First-principles data

amorphous indium gallium zinc oxide with an atomic ratio of In:Ga:Zn = 1:1:2, Zn atom (bonded to 4 O; 3.63 Å from the defect) at an O vacancy holding two H (charge 0; as two H on metals; the missing O was bonded to 3 In and 1 Zn; nearest metals In at 2.1 Å, Zn at 2.3 Å, In at 2.5 Å, In at 2.6 Å and Zn at 3.4 Å) by r2SCAN (remark: such values missed their lab check; a learned potential made the glass; includes a lasting rearrangement of the glass) → quadrupole coupling C_Q of ⁶⁷Zn -23.5 MHz, field-gradient asymmetry η 0.47
low-density amorphous InGaZnO4 (5.53 g/cm³), Zn atom (bonded to 4 O at 1.91 to 2.03 Å) (the higher in coupling of 2 such), defect-free, quenched sample 1 by LAK on r2SCAN geometries (remark: such values missed their lab check; a learned potential made the glass) → quadrupole coupling C_Q of ⁶⁷Zn -14.1 MHz
amorphous indium-zinc oxide (1:2 In:Zn), Zn atom (bonded to 4 O at 1.94 to 2.03 Å) (the lower in coupling of 2 such), defect-free, quenched sample 2 by LAK on r2SCAN geometries (remark: such values missed their lab check; a learned potential made the glass) → quadrupole coupling C_Q of ⁶⁷Zn -13.0 MHz
amorphous indium gallium zinc oxide with an atomic ratio of In:Ga:Zn = 1:3:6, Zn atom (bonded to 4 O at 1.89 to 2.32 Å), defect-free, quenched sample 2 by LAK on r2SCAN geometries (remark: such values missed their lab check; a learned potential made the glass) → quadrupole coupling C_Q of ⁶⁷Zn 35.4 MHz
amorphous In-Zn oxide (In:Zn = 1:3), Zn atom (bonded to 4 O; 2.53 Å from the defect) at interstitial H (charge +1; as a hydroxyl; nearest metals Zn at 2.5 Å, Zn at 2.5 Å, Zn at 2.6 Å, Zn at 2.6 Å and Zn at 2.6 Å) by HSE06 on r2SCAN geometries (remark: such values missed their lab check; a learned potential made the glass; includes a lasting rearrangement of the glass) → quadrupole coupling C_Q of ⁶⁷Zn 9.3 MHz
amorphous indium-zinc oxide (2:1 In:Zn), Zn atom (bonded to 4 O; 3.45 Å from the defect) at an O vacancy (charge 0; the missing O was bonded to 2 In and 2 Zn; nearest metals In at 1.7 Å, Zn at 2.2 Å, In at 2.4 Å, Zn at 2.6 Å and Zn at 3.3 Å) by r2SCAN (remark: such values missed their lab check; a learned potential made the glass) → quadrupole coupling C_Q of ⁶⁷Zn 32.8 MHz, field-gradient asymmetry η 0.57
amorphous gallium-zinc oxide (1:5 Ga:Zn), Zn atom (bonded to 4 O; 3.97 Å from the defect) at interstitial H (charge -1; as a hydroxyl; nearest metals Ga at 2.4 Å, Zn at 2.5 Å, Zn at 2.5 Å, Zn at 2.6 Å and Zn at 3.0 Å) by LAK on r2SCAN geometries (remark: such values missed their lab check; a learned potential made the glass; it may ionize in a larger cell; metals trap two of the electrons, and in HSE06 such forms are almost never as stable as charge +1; includes a lasting rearrangement of the glass) → quadrupole coupling C_Q of ⁶⁷Zn -13.9 MHz
amorphous indium gallium zinc oxide with an atomic ratio of In:Ga:Zn = 1:1:4, Zn atom (bonded to 5 O at 1.98 to 2.25 Å), defect-free, quenched sample 1 by LAK on r2SCAN geometries (remark: such values missed their lab check; a learned potential made the glass) → quadrupole coupling C_Q of ⁶⁷Zn -13.4 MHz
amorphous In-Ga-Zn oxide (In:Ga:Zn = 5:1:6), Zn atom (bonded to 5 O at 1.96 to 2.40 Å), defect-free, quenched sample 1 by LAK on r2SCAN geometries (remark: such values missed their lab check; a learned potential made the glass) → quadrupole coupling C_Q of ⁶⁷Zn -17.2 MHz
amorphous indium gallium zinc oxide with an atomic ratio of In:Ga:Zn = 2:1:3, Zn atom (bonded to 4 O; 3.64 Å from the defect) at an O vacancy (charge +2; the missing O was bonded to 1 In and 2 Zn; nearest metals Zn at 2.2 Å, Zn at 2.3 Å, In at 2.4 Å, Zn at 3.1 Å and In at 3.1 Å) by HSE06 on r2SCAN geometries (remark: such values missed their lab check; a learned potential made the glass) → quadrupole coupling C_Q of ⁶⁷Zn 20.4 MHz
amorphous indium gallium zinc oxide with an atomic ratio of In:Ga:Zn = 3:1:2, Zn atom (bonded to 5 O; 3.27 Å from the defect) at interstitial H (charge -1; as a hydroxyl; nearest metals Zn at 2.3 Å, Zn at 2.5 Å, In at 2.8 Å, In at 2.8 Å and Zn at 2.9 Å) by LAK on r2SCAN geometries (remark: such values missed their lab check; a learned potential made the glass; it may ionize in a larger cell; metals trap two of the electrons, and in HSE06 such forms are almost never as stable as charge +1) → quadrupole coupling C_Q of ⁶⁷Zn -28.0 MHz
amorphous Ga-Zn oxide (Ga:Zn = 1:2), Zn atom (bonded to 4 O at 1.95 to 2.15 Å), defect-free, quenched sample 1 by HSE06 on r2SCAN geometries (remark: such values missed their lab check; a learned potential made the glass) → quadrupole coupling C_Q of ⁶⁷Zn 23.8 MHz
amorphous indium-zinc oxide (1:1 In:Zn), Zn atom (bonded to 4 O; 3.00 Å from the defect) at interstitial H (charge -1; as H on metal; nearest metals Zn at 1.8 Å, In at 1.9 Å, Zn at 2.0 Å, Zn at 3.0 Å and In at 3.1 Å) by r2SCAN (remark: such values missed their lab check; a learned potential made the glass; it may ionize in a larger cell; usually not the lowest form at this charge) → quadrupole coupling C_Q of ⁶⁷Zn -18.0 MHz, field-gradient asymmetry η 0.36
amorphous indium-zinc oxide (1:5 In:Zn), Zn atom (bonded to 4 O at 1.92 to 2.10 Å), defect-free, quenched sample 1 by HSE06 on r2SCAN geometries (remark: such values missed their lab check; a learned potential made the glass) → quadrupole coupling C_Q of ⁶⁷Zn 19.4 MHz